Within rev-vdW-DF2, CH3N adsorbed on Co/Si-terminated CoSi2(110) is found to have a net Bader charge of the adsorbate of -1.43 e, a work function change upon adsorption at one adsorbate per 1.21 nm² of -0.30 eV and a highest adsorbate normal-mode frequency (harmonic approximation) of 3000 cm-1.

Within r²SCAN+rVV10, AlCl₃ on mono-Cl-terminated Ge(100)-(2×1), both dimer atoms carrying one Cl each (associative (non-dissociative) adsorption at 0.78 nm⁻²) is found to have a net Bader charge of the adsorbate of 0.02 e and a ΔE_vac on adsorption of 0.10 eV.

atomic Si adsorbed on Si-terminated tetragonal MoSi2(112) precovered with 4.8 Si per nm² (lateral cell area: 1.24 nm²) was studied in rev-vdW-DF2 (remark: an adsorbed state may be short-lived), where its net Bader charge of the adsorbate equals -0.01 e, its adsorbate-induced work function change equals -0.02 eV and its highest adsorbate normal-mode frequency (harmonic approximation) equals 257 cm-1.

CH2CH adsorbed on Ni-terminated δ-Ni2Si(100) (axes b < a < c) was studied in rev-vdW-DF2, where its net Bader charge of the adsorbate equals -0.77 e, its work function change upon adsorption at one adsorbate per 1.05 nm² equals -0.23 eV and its highest adsorbate normal-mode frequency (harmonic approximation) equals 3087 cm-1.

Within r²SCAN+rVV10, CHF₃ adsorbed on clean Si(100)-(2×2), primitive cell, buckled dimers (associative (non-dissociative) adsorption at 0.85 nm⁻²) is found to have a net Bader charge of the adsorbate of -0.05 e and a ΔE_vac on adsorption of -0.16 eV.

Within r²SCAN+rVV10, MoF₆ at bare θ-TaN(0001) with Ta termination (associative (non-dissociative) adsorption at 1.12 nm⁻²) (remark: partly dissociated, with a bond stretched by over 18%; the surface is metastable, as it has a lower form; at best metastable, as a reacted form is lower in r2SCAN+rVV10) is found to have a net Bader charge of the adsorbate of -1.88 e, a work function shift upon adsorption of 1.12 eV and an adsorbate magnetic moment, Hirshfeld spin analysis, magnitude of 1.35 μ_B.

the SF₄ adsorption complex on clean Mo(110) (associative (non-dissociative) adsorption at 0.89 nm⁻²) was studied in r²SCAN+rVV10 (remark: at best metastable, as a reacted form is lower in r2SCAN+rVV10), where its net Bader charge of the adsorbate equals -0.08 e and its work function shift upon adsorption equals -0.76 eV.

3-hexyne adsorbed on amorphous SiO2 with 4.1 F per nm² (associative (non-dissociative) adsorption at 0.69 nm⁻²) was studied in r²SCAN+rVV10 (remark: one small patch, and a learned potential made the glass; the surface is metastable, as it has a lower form), where its net Bader charge of the adsorbate equals 0.02 e and its ΔE_vac on adsorption equals -0.09 eV.